{"compound": "film of tetragonal LaCuOS(001) on orthorhombic SrBi2Ta2O9(100)", "method": "r²SCAN+rVV10", "shortest interfacial contact distance [angstrom]": 1.95, "interface dipole Δ [eV]": -1.16}